Relaxed structures from a DFT study of an O vacancy near the interface of SiO2 on the polar faces of Al0.25Ga0.75N

They can include metastable forms and reference structures, such as a clean host or a free molecule. Learned potentials proposed many of the starting structures, and made any amorphous part.

A reaction's end (Al20Ga59H7N75O72Si33, charge +1), relaxed in r2SCAN:
266
Lattice="11.4786 0 0 -0.4415 11.4701 0 0.8757 -0.6175 24.9292" pbc="T T T"
N 8.526 7.187 0.515
N 2.34 8.848 0.475
N 4.674 11.085 0.594
N 9.456 4.168 0.696
N 3.342 5.731 0.742
N 0.206 6.454 0.735
N 5.455 7.962 0.706
N 6.284 4.911 0.762
N 1.933 0.432 0.897
N 10.43 1.143 0.937
N 7.281 1.922 0.872
N 1.089 3.408 0.865
N 10.801 9.579 0.864
N 7.835 10.358 0.866
N 4.19 2.708 0.959
Ga 10.341 7.727 1.245
Ga 4.14 9.329 1.235
Ga 3.802 0.864 1.325
Ga 8.081 5.413 1.266
Ga 1.97 7.046 1.289
Ga 7.263 8.543 1.32
Al 1.102 10.081 1.302
Ga 6.838 0.108 1.361
Ga 9.072 2.404 1.414
Ga 2.844 3.986 1.439
Ga 11.207 4.708 1.359
Al 5.071 6.196 1.389
Al 0.648 1.673 1.474
Ga 5.966 3.185 1.508
Al 9.541 10.873 1.456
N 10.351 7.746 3.227
N 4.183 9.254 3.246
N 1.177 10.005 3.221
N 6.85 0.112 3.317
N 3.805 0.874 3.304
N 0.702 1.667 3.339
N 11.248 4.71 3.306
N 8.115 5.468 3.255
N 5.085 6.245 3.294
N 2.049 7.04 3.274
N 7.236 8.509 3.273
N 9.525 10.819 3.328
N 9.054 2.424 3.362
N 5.989 3.223 3.421
N 2.887 4.017 3.375
Ga 2.027 0.35 3.888
Ga 10.405 1.147 3.947
Ga 9.472 4.229 3.935
Al 6.401 4.995 3.919
Al 3.339 5.774 3.91
Ga 0.243 6.507 3.881
Ga 8.596 7.244 3.896
Al 5.504 8.016 3.88
Al 2.463 8.787 3.899
Ga 10.861 9.524 3.879
Ga 7.744 10.3 3.919
Ga 4.655 11.044 3.937
Ga 7.293 1.895 3.976
Ga 4.204 2.674 3.951
Ga 1.111 3.457 3.959
N 2.041 0.365 5.84
N 6.431 4.989 5.815
N 3.328 5.789 5.815
N 5.521 8.058 5.806
N 2.511 8.773 5.836
N 10.878 9.542 5.831
N 10.426 1.141 5.885
N 7.301 1.861 5.918
N 4.221 2.673 5.896
N 1.097 3.473 5.897
N 9.546 4.238 5.887
N 0.293 6.485 5.858
N 8.633 7.27 5.855
N 7.735 10.34 5.878
N 4.709 11.034 5.92
Ga 2.892 3.99 6.445
Al 2.03 7.018 6.43
Al 6.889 0.11 6.493
Ga 3.801 0.868 6.482
Ga 0.726 1.649 6.484
Ga 9.09 2.422 6.472
Ga 6.008 3.205 6.488
Al 11.288 4.738 6.452
Ga 8.183 5.488 6.511
Ga 5.115 6.259 6.474
Ga 10.415 7.771 6.468
Ga 7.303 8.544 6.488
Al 4.246 9.283 6.474
Ga 1.158 10.06 6.474
Ga 9.538 10.81 6.465
N 11.306 4.729 8.339
N 2.056 7.01 8.345
N 6.923 0.125 8.401
N 3.8 0.912 8.449
N 0.794 1.614 8.437
N 9.107 2.407 8.403
N 2.951 3.962 8.381
N 10.415 7.803 8.418
N 4.311 9.258 8.432
N 1.188 10.124 8.448
N 9.566 10.809 8.403
N 5.997 3.236 8.453
N 8.154 5.466 8.47
N 5.189 6.245 8.461
N 7.304 8.525 8.46
Al 4.241 2.707 8.935
Ga 10.453 1.128 8.998
Ga 7.339 1.926 9.035
Ga 1.166 3.458 8.984
Ga 9.548 4.199 9.005
Ga 3.398 5.73 9.023
Ga 0.255 6.513 8.977
Al 5.611 7.98 9.049
Ga 2.48 8.798 8.95
Ga 4.721 11.113 8.998
Al 2.09 0.387 9.073
Al 6.442 4.964 9.118
Ga 8.665 7.255 9.084
Ga 10.885 9.578 9.111
Ga 7.824 10.317 9.072
N 4.217 2.744 10.774
N 10.497 1.19 10.901
N 1.153 3.433 10.917
N 9.571 4.143 10.917
N 0.317 6.56 10.92
N 2.12 0.416 11.044
N 7.382 1.914 11.016
N 3.343 5.778 11.007
N 8.69 7.242 11.031
N 5.58 8.014 11.01
N 2.55 8.765 10.955
N 7.887 10.322 11.03
N 4.73 11.061 11.028
N 6.428 4.938 11.093
N 10.935 9.606 11.06
Al 4.282 9.29 11.196
Al 2.038 7.022 11.275
Al 0.745 1.688 11.421
Ga 3.933 1.013 11.545
Al 9.162 2.409 11.525
Ga 11.328 4.739 11.515
Ga 6.989 0.123 11.614
Ga 5.941 3.088 11.552
Ga 2.899 3.949 11.611
Ga 8.275 5.418 11.629
Ga 7.397 8.527 11.603
Ga 1.229 10.062 11.688
Ga 5.098 6.215 11.798
Ga 10.466 7.801 11.755
Ga 9.655 10.912 11.797
O 5.051 1.816 13.013
H 2.901 3.804 13.129
O 0.495 1.588 13.218
O 9.302 2.078 13.221
O 11.398 5.088 13.292
H 10.469 7.87 13.285
O 7.107 -0.193 13.447
O 8.683 5.168 13.361
O 1.497 9.61 13.44
O 7.228 8.613 13.492
O 4.917 6.099 13.625
Si 10.375 1.013 13.767
H 0.973 2.1 13.903
Si 10.065 5.161 14.182
Si 6.745 9.913 14.203
O 3.139 7.749 14.49
Si 5.091 2.203 14.607
O 6.261 3.346 14.666
Si 2.452 9.222 14.659
O 3.68 10.324 14.661
Si 3.99 6.404 14.915
O 3.622 2.687 15.086
O 10.1 3.905 15.198
O 2.879 5.219 15.183
O 10.026 6.463 15.178
O 10.644 1.305 15.354
O 5.464 0.939 15.553
O 1.072 3.104 15.563
O 6.052 9.939 15.621
Si 2.583 3.732 15.77
O 7.604 5.564 15.787
Si 4.677 10.861 15.827
Si 10.969 2.808 15.956
Si 6.969 4.059 15.958
O 1.75 9.304 16.089
Si 8.811 6.605 16.218
O 4.842 6.608 16.324
O 8.463 8.208 16.376
O 7.99 2.995 16.611
O 10.74 9.592 16.631
O 5.734 4.251 16.995
O 2.774 3.746 17.348
Si 0.721 9.305 17.313
Si 9.266 9.331 17.254
O 4.115 10.568 17.285
O 8.35 10.667 17.397
O 10.463 2.848 17.504
Si 5.394 5.715 17.611
O 9.278 6.154 17.699
Si 8.88 2.867 17.966
O 0.784 7.861 18.058
O 6.74 6.181 18.441
O 1.133 10.49 18.358
O 6.565 -0.264 18.746
Si 8.147 -0.071 18.729
O 8.541 1.485 18.706
Si 2.926 4.533 18.74
O 4.21 5.525 18.687
O 9.609 8.886 18.773
Si 4.541 10.971 18.81
Si 8.258 5.695 18.874
O 8.443 4.078 18.962
O 1.624 5.458 18.982
O 4.265 0.911 19.133
Si 1.194 6.972 19.357
O 3.118 3.351 19.81
O 4.137 9.738 19.779
Si 1.394 -0.467 19.902
O 2.469 7.671 20.061
Si 9.627 9.803 20.125
O 8.294 10.705 20.071
O 1.921 1.045 20.165
Si 3.375 1.801 20.166
O 10.862 10.843 20.247
O 8.734 6.367 20.257
O 11.399 6.834 20.349
Si 3.043 9.02 20.744
O 1.801 10.052 20.895
Si 9.97 7.069 21.045
O 9.698 8.66 21.246
O 4.247 1.887 21.524
O 5.815 -0.223 22.044
O 3.588 8.64 22.226
Si 5.242 1.176 22.573
O 9.995 6.443 22.554
O 5.379 4.222 23.235
O 6.127 8.664 23.163
O 6.443 1.964 23.335
O 11.488 4.321 23.278
O 1.544 7.33 23.299
O 10.26 1.925 23.389
O 8.802 4.091 23.405
O 2.781 4.708 23.371
O 7.383 6.264 23.432
O 1.601 0.88 23.512
Ga 6.049 10.413 23.501
O 8.242 -0.55 23.562
O 4.676 6.64 23.569
O 8.72 8.34 23.637
Si 2.715 8.375 23.589
O 10.374 10.346 23.607
Ga 7.038 3.73 23.734
Ga 1.219 5.58 23.707
Si 8.934 6.752 23.724
O 2.043 9.867 23.727
O 4.183 0.635 23.752
Si 10.244 3.471 23.805
Ga 11.332 0.59 23.884
Si 4.231 5.094 23.869
Si 6.149 7.27 23.859
Si 8.901 9.875 24.02
Si 2.764 -0.05 24.068
H 8.128 1.274 24.775
H 1.994 2.781 24.769
H 11.626 9.053 24.772
H 5.16 2.127 24.873

A reaction's end (Al20Ga59H7N75O72Si33, charge +1), relaxed in HSE06:
266
Lattice="11.4786 0 0 -0.4415 11.4701 0 0.8757 -0.6175 24.9292" pbc="T T T"
N 8.491 7.176 0.494
N 2.297 8.828 0.455
N 4.626 11.054 0.588
N 9.402 4.147 0.685
N 6.24 4.884 0.745
N 3.299 5.707 0.716
N 0.161 6.433 0.712
N 5.422 7.929 0.686
N 1.876 0.4 0.891
N 10.371 1.125 0.939
N 7.224 1.896 0.875
N 1.035 3.38 0.858
N 10.75 9.552 0.855
N 7.782 10.32 0.853
N 4.135 2.684 0.957
Ga 8.029 5.399 1.245
Ga 10.293 7.701 1.232
Ga 4.094 9.294 1.211
Ga 3.747 0.836 1.306
Ga 11.154 4.685 1.338
Ga 1.924 7.02 1.262
Ga 7.217 8.51 1.306
Al 1.048 10.05 1.286
Ga 6.79 0.077 1.354
Ga 9.011 2.384 1.409
Ga 2.791 3.963 1.42
Al 5.022 6.166 1.369
Al 9.486 10.847 1.441
Al 0.591 1.644 1.468
Ga 5.91 3.162 1.501
N 8.039 5.435 3.236
N 10.277 7.708 3.214
N 4.111 9.215 3.217
N 1.104 9.967 3.207
N 6.779 0.075 3.307
N 3.733 0.841 3.282
N 0.628 1.631 3.332
N 11.172 4.676 3.285
N 5.014 6.205 3.271
N 1.978 6.999 3.25
N 7.164 8.474 3.256
N 9.447 10.783 3.316
N 8.977 2.391 3.355
N 5.916 3.191 3.413
N 2.815 3.982 3.358
Ga 1.959 0.315 3.863
Ga 10.326 1.11 3.929
Ga 4.13 2.637 3.936
Ga 1.037 3.425 3.936
Ga 9.393 4.195 3.916
Al 6.326 4.96 3.912
Al 3.27 5.735 3.892
Ga 0.17 6.468 3.857
Ga 8.514 7.205 3.88
Al 5.428 7.975 3.852
Al 2.39 8.743 3.871
Ga 10.783 9.488 3.856
Ga 7.664 10.261 3.912
Ga 4.577 11.008 3.909
Ga 7.214 1.859 3.966
N 1.952 0.325 5.814
N 6.336 4.948 5.812
N 3.246 5.738 5.795
N 0.193 6.434 5.835
N 8.526 7.221 5.837
N 5.425 8.006 5.766
N 2.413 8.721 5.802
N 10.777 9.499 5.813
N 10.325 1.093 5.873
N 7.2 1.818 5.907
N 4.13 2.623 5.881
N 1.008 3.429 5.872
N 9.445 4.192 5.867
N 7.632 10.29 5.879
N 4.606 10.993 5.878
Ga 0.631 1.604 6.445
Ga 2.804 3.94 6.423
Al 11.187 4.679 6.426
Al 1.938 6.959 6.392
Ga 10.306 7.72 6.425
Al 4.157 9.238 6.426
Ga 1.067 10.019 6.422
Ga 9.435 10.764 6.449
Al 6.769 0.067 6.474
Ga 3.709 0.82 6.474
Ga 8.985 2.379 6.451
Ga 5.908 3.164 6.484
Ga 8.087 5.44 6.506
Ga 5.024 6.225 6.476
Ga 7.183 8.483 6.476
N 11.182 4.648 8.311
N 1.943 6.93 8.3
N 4.2 9.211 8.34
N 6.763 0.078 8.378
N 3.681 0.854 8.447
N 0.669 1.563 8.397
N 8.982 2.356 8.383
N 5.886 3.192 8.45
N 2.85 3.897 8.357
N 10.276 7.74 8.376
N 7.145 8.447 8.447
N 1.081 10.078 8.392
N 9.444 10.749 8.418
N 8.05 5.411 8.469
N 5.083 6.212 8.472
Ga 2.401 8.739 8.849
Ga 10.34 1.108 8.941
Al 4.135 2.648 8.937
Ga 0.125 6.443 8.886
Al 1.958 0.348 9.036
Ga 7.213 1.865 9.033
Ga 1.068 3.394 8.954
Ga 9.426 4.134 9.011
Ga 3.304 5.657 8.996
Ga 10.812 9.486 9.006
Ga 7.633 10.243 8.979
Ga 4.574 11.01 9.029
Al 6.335 4.919 9.129
Ga 8.519 7.207 9.088
Al 5.429 7.969 9.115
N 4.106 2.686 10.783
N 0.16 6.487 10.813
N 2.373 8.664 10.767
N 10.352 1.108 10.886
N 1.046 3.355 10.871
N 9.459 4.048 10.941
N 7.687 10.238 10.926
N 1.961 0.373 11.025
N 7.263 1.842 10.991
N 3.229 5.708 10.984
N 8.537 7.199 11.038
N 10.853 9.525 11.031
N 4.54 10.979 11.046
N 6.336 4.892 11.108
Al 1.894 6.934 11.088
N 5.337 8.031 11.084
Ga 9.459 10.788 11.223
Ga 11.244 4.671 11.432
Ga 3.795 0.957 11.471
Al 0.593 1.645 11.505
Ga 1.2 9.995 11.535
Ga 6.808 0.056 11.629
Al 9.013 2.302 11.553
Ga 5.839 3.039 11.585
Ga 2.775 3.891 11.622
Al 3.943 9.264 11.593
Ga 8.183 5.363 11.656
Ga 10.333 7.703 11.702
Ga 7.19 8.476 11.679
Ga 4.987 6.192 11.793
O 2.527 9.576 13.044
O 5.144 1.981 13.062
H 2.801 3.792 13.147
O 11.801 1.799 13.21
O 11.484 5.171 13.175
H 10.485 7.803 13.238
O 9.165 1.977 13.277
O 7.033 -0.196 13.379
O 8.794 5.188 13.376
O 7.188 8.676 13.48
O 4.993 6.078 13.628
Si 10.51 2.058 14.098
Si 10.203 5.185 14.11
Si 7.255 10.094 14.251
H 8.679 10.413 14.538
Si 5.25 2.31 14.659
O 3.525 7.878 14.744
Si 2.877 9.338 14.659
O 6.39 3.483 14.781
O 3.932 10.523 14.846
O 10.419 3.654 14.879
Si 4.237 6.444 15.001
O 3.777 2.795 15.141
O 3.052 5.346 15.279
O 10.252 6.252 15.318
O 5.705 1.106 15.63
O 10.856 1.496 15.6
O 6.402 10.121 15.643
O 1.721 9.434 15.768
O 1.281 3.406 15.921
Si 2.844 3.868 15.894
O 7.787 5.594 15.851
Si 5.068 10.992 15.892
Si 7.135 4.11 16.07
Si 11.267 2.962 16.212
Si 9.011 6.575 16.309
O 5.119 6.561 16.392
O 8.714 8.172 16.408
O 8.245 3.083 16.649
O 10.867 9.684 16.649
O 6.019 4.28 17.224
Si 0.899 9.389 17.168
Si 9.417 9.359 17.283
O 3.226 3.864 17.434
O 4.496 10.678 17.36
O 8.495 10.676 17.492
O 10.617 3.237 17.64
Si 5.628 5.77 17.739
O 9.47 6.116 17.785
O 1.007 7.95 17.941
Si 9.034 2.986 18.066
O 1.394 10.551 18.206
O 6.955 6.317 18.531
O 8.875 1.541 18.72
Si 8.386 0.003 18.815
Si 3.18 4.656 18.822
O 4.463 5.652 18.846
O 9.76 8.877 18.792
Si 5.241 -0.391 18.895
O 1.852 5.574 18.932
O 6.807 -0.059 18.958
Si 8.427 5.757 18.972
O 8.505 4.129 19.085
O 4.455 0.992 19.197
Si 1.373 7.081 19.283
Si 1.609 -0.381 19.739
O 4.386 9.807 19.822
O 3.278 3.463 19.89
O 2.033 1.165 19.977
O 2.614 7.819 19.998
Si 9.857 9.828 20.111
O 8.552 10.766 20.141
O 11.093 10.861 20.086
Si 3.493 1.885 20.153
O 8.932 6.44 20.327
O 11.584 6.898 20.294
Si 3.218 9.13 20.723
O 2.033 10.23 20.794
Si 10.191 7.133 21.075
O 9.981 8.729 21.269
O 4.227 1.902 21.587
O 5.801 -0.213 22.078
O 3.611 8.692 22.24
Si 5.212 1.168 22.616
O 10.117 6.496 22.588
O 5.376 4.243 23.201
O 6.136 8.645 23.16
O 11.474 4.283 23.284
O 2.767 4.697 23.346
O 1.569 7.296 23.25
O 10.216 1.915 23.381
O 6.394 1.962 23.392
O 8.782 4.097 23.384
O 7.402 6.266 23.399
O 1.559 0.868 23.524
Ga 6.021 10.387 23.511
O 8.207 -0.558 23.58
O 4.666 6.633 23.553
O 8.721 8.339 23.578
Si 2.699 8.371 23.564
O 10.338 10.346 23.636
Ga 7.018 3.728 23.724
Ga 1.202 5.559 23.685
Si 8.954 6.757 23.689
O 1.986 9.844 23.707
O 4.141 0.595 23.769
Si 10.211 3.458 23.796
Si 4.214 5.088 23.841
Si 6.149 7.244 23.837
Ga 11.288 0.588 23.888
Si 8.865 9.861 24.015
Si 2.712 -0.078 24.064
H 8.066 1.246 24.781
H 1.937 2.735 24.764
H 11.574 9.038 24.766
H 5.124 2.105 24.875

A reaction's end (Al20Ga59H7N75O72Si33, charge +1), relaxed in HSE06:
266
Lattice="11.4786 0 0 -0.4415 11.4701 0 0.8757 -0.6175 24.9292" pbc="T T T"
N 8.497 7.175 0.5
N 2.306 8.833 0.461
N 4.628 11.06 0.6
N 9.406 4.154 0.698
N 3.299 5.713 0.733
N 0.167 6.442 0.721
N 5.425 7.931 0.701
N 6.242 4.89 0.758
N 1.888 0.411 0.884
N 10.375 1.131 0.946
N 7.227 1.903 0.886
N 1.039 3.39 0.864
N 10.759 9.56 0.86
N 7.787 10.32 0.864
N 4.137 2.69 0.964
Ga 10.298 7.708 1.238
Ga 4.098 9.298 1.222
Ga 3.752 0.844 1.319
Ga 11.159 4.695 1.345
Ga 8.031 5.404 1.254
Ga 1.927 7.029 1.275
Ga 7.223 8.509 1.312
Al 1.058 10.06 1.286
Ga 6.795 0.082 1.358
Ga 9.016 2.391 1.415
Ga 2.793 3.97 1.433
Al 5.023 6.171 1.384
Al 9.492 10.852 1.446
Al 0.597 1.651 1.466
Ga 5.91 3.169 1.511
N 8.038 5.449 3.247
N 10.28 7.717 3.222
N 4.113 9.226 3.229
N 1.109 9.979 3.209
N 6.778 0.087 3.313
N 3.734 0.854 3.296
N 0.633 1.643 3.332
N 11.175 4.689 3.292
N 5.011 6.218 3.288
N 1.979 7.01 3.266
N 7.164 8.483 3.265
N 9.45 10.793 3.322
N 8.977 2.406 3.363
N 5.911 3.207 3.425
N 2.814 3.996 3.37
Ga 1.958 0.325 3.869
Ga 10.33 1.124 3.925
Ga 1.036 3.438 3.943
Ga 9.396 4.214 3.921
Al 6.325 4.977 3.923
Al 3.268 5.747 3.912
Ga 0.172 6.478 3.873
Ga 8.517 7.22 3.89
Al 5.428 7.988 3.865
Al 2.392 8.755 3.883
Ga 10.79 9.497 3.858
Ga 7.664 10.272 3.912
Ga 4.577 11.018 3.919
Ga 7.211 1.873 3.965
Ga 4.124 2.654 3.951
N 1.949 0.338 5.82
N 6.331 4.976 5.825
N 3.241 5.752 5.821
N 8.526 7.245 5.848
N 5.422 8.026 5.784
N 2.415 8.734 5.816
N 10.784 9.508 5.814
N 10.325 1.115 5.87
N 7.189 1.841 5.905
N 4.114 2.647 5.899
N 1.001 3.445 5.878
N 9.447 4.222 5.873
N 0.194 6.445 5.855
N 7.627 10.309 5.88
N 4.601 11.006 5.893
Ga 0.633 1.624 6.448
Ga 8.979 2.408 6.427
Al 1.935 6.977 6.417
Ga 10.309 7.733 6.439
Al 4.152 9.251 6.448
Ga 1.07 10.03 6.434
Ga 9.439 10.778 6.427
Al 6.767 0.089 6.472
Ga 3.703 0.837 6.478
Ga 5.896 3.191 6.48
Ga 2.781 3.957 6.458
Al 11.19 4.69 6.452
Ga 8.085 5.466 6.515
Ga 5.017 6.25 6.498
Ga 7.181 8.504 6.485
N 8.966 2.402 8.349
N 11.19 4.649 8.347
N 1.939 6.954 8.327
N 6.759 0.112 8.381
N 0.669 1.575 8.396
N 5.861 3.234 8.443
N 2.807 3.914 8.403
N 10.281 7.751 8.389
N 4.195 9.229 8.375
N 1.089 10.09 8.404
N 9.452 10.767 8.381
N 3.676 0.876 8.452
N 8.041 5.449 8.479
N 5.067 6.253 8.504
N 7.144 8.482 8.463
Ga 10.319 1.135 8.88
Al 4.116 2.674 8.937
Ga 0.126 6.449 8.921
Ga 2.395 8.753 8.899
Al 1.954 0.361 9.041
Ga 7.205 1.922 8.991
Ga 9.417 4.166 9.014
Ga 3.287 5.678 9.025
Ga 10.808 9.509 9.006
Ga 7.659 10.284 8.956
Ga 4.565 11.035 9.015
Ga 1.036 3.372 9.051
Al 6.322 4.957 9.128
Ga 8.521 7.245 9.103
Al 5.441 8.008 9.157
N 10.292 1.17 10.777
N 4.08 2.714 10.779
N 0.162 6.471 10.847
N 2.377 8.674 10.837
N 9.428 4.096 10.941
N 7.713 10.324 10.899
N 1.975 0.371 11.024
N 7.243 1.918 10.954
N 0.979 3.259 11.023
N 3.213 5.712 11.017
N 10.857 9.547 11
N 6.314 4.934 11.094
Al 1.884 6.94 11.148
N 8.542 7.261 11.059
N 4.552 11.015 11.055
N 5.383 8.096 11.18
Ga 9.519 10.853 11.285
Ga 6.806 0.114 11.447
Ga 3.789 0.99 11.48
Al 9.015 2.355 11.512
Ga 11.203 4.663 11.512
Al 0.494 1.466 11.572
Ga 5.808 3.093 11.559
Ga 1.185 10.018 11.569
Ga 2.741 3.881 11.654
Ga 8.156 5.413 11.651
Ga 10.354 7.731 11.72
Ga 7.27 8.588 11.712
Al 3.943 9.312 11.657
Ga 4.98 6.218 11.806
O 11.369 0.511 13.034
O 5.102 1.99 13.036
O 2.639 9.714 13.093
O 9.14 1.892 13.22
H 2.818 3.782 13.176
O 11.373 5.158 13.242
H 10.592 7.882 13.235
O 7.214 0.203 13.311
H 7.664 1.083 13.402
O 8.68 5.277 13.367
O 7.729 9.195 13.417
O 4.992 6.067 13.634
Si 10.095 0.824 14.036
Si 10.07 5.229 14.17
Si 7.751 10.579 14.221
Si 5.176 2.313 14.643
O 3.31 7.728 14.652
Si 2.986 9.294 14.676
O 6.37 3.432 14.765
O 4.354 10.126 14.844
Si 4.15 6.373 14.974
O 3.705 2.743 15.132
O 10.116 3.921 15.112
O 2.994 5.255 15.232
O 10.107 6.506 15.191
O 10.696 1.422 15.408
O 5.596 1.049 15.545
O 1.139 3.261 15.621
O 6.844 10.516 15.566
Si 2.664 3.78 15.81
O 1.886 9.559 15.823
Si 11.061 2.931 15.935
O 7.755 5.58 15.894
Si 5.301 10.949 15.861
Si 7.112 4.076 16.068
O 5.054 6.575 16.341
Si 8.952 6.648 16.294
O 8.65 8.251 16.497
O 10.927 9.631 16.632
O 8.123 2.992 16.706
O 5.917 4.261 17.145
Si 0.971 9.388 17.172
Si 9.486 9.368 17.344
O 4.785 10.579 17.33
O 2.925 3.801 17.378
O 10.61 3.036 17.497
O 8.623 10.721 17.586
Si 5.579 5.753 17.676
O 9.459 6.174 17.751
O 1.084 7.934 17.918
Si 9.067 2.946 18.036
O 1.413 10.54 18.239
O 6.913 6.253 18.499
Si 3.104 4.603 18.749
O 4.368 5.621 18.72
O 8.878 1.563 18.821
O 9.879 8.9 18.841
Si 5.344 -0.463 18.894
Si 8.464 0.016 18.911
Si 8.425 5.754 18.927
O 8.588 4.14 19.031
O 1.806 5.536 18.986
O 6.889 -0.102 19.076
O 4.486 0.893 19.124
Si 1.376 7.065 19.286
Si 1.669 -0.384 19.77
O 3.373 3.417 19.794
O 4.439 9.729 19.788
O 2.096 1.159 19.979
O 2.612 7.797 20.018
Si 3.574 1.846 20.088
Si 9.935 9.832 20.178
O 8.636 10.772 20.226
O 11.173 10.857 20.187
O 8.905 6.46 20.288
O 11.567 6.908 20.275
Si 3.264 9.096 20.721
O 2.127 10.24 20.805
Si 10.172 7.119 21.059
O 9.998 8.71 21.314
O 4.334 1.894 21.506
O 5.805 -0.241 22.094
O 3.642 8.66 22.243
Si 5.247 1.165 22.601
O 10.092 6.465 22.567
O 5.367 4.213 23.233
O 6.147 8.64 23.18
O 11.481 4.29 23.301
O 1.572 7.308 23.262
O 10.216 1.921 23.396
O 6.431 1.95 23.383
O 8.787 4.105 23.404
O 2.768 4.699 23.36
O 7.401 6.258 23.412
O 1.557 0.869 23.528
Ga 6.029 10.38 23.531
O 8.214 -0.564 23.595
O 4.678 6.621 23.564
O 8.732 8.329 23.593
Si 2.715 8.373 23.564
O 10.344 10.344 23.649
O 4.137 0.647 23.742
Ga 7.024 3.722 23.733
Ga 1.207 5.568 23.693
Si 8.956 6.744 23.689
O 2.024 9.857 23.697
Si 10.217 3.464 23.81
Ga 11.288 0.589 23.892
Si 4.215 5.082 23.859
Si 6.154 7.238 23.853
Si 8.872 9.853 24.024
Si 2.729 -0.061 24.054
H 8.065 1.256 24.792
H 1.944 2.752 24.769
H 11.58 9.043 24.77
H 5.112 2.109 24.881
